DFT results

Within r2SCAN+rVV10, La4CTe2S [P2/m, monoclinic] is found to have an electronic density of states at the Fermi level N(EF) of 0.37 per eV per atom. Within r2SCAN, Pt9Zn2Ga [P4/mmm, tetragonal] is found to have an electronic density of states at the Fermi level N(EF) of 0.77 per eV per atom.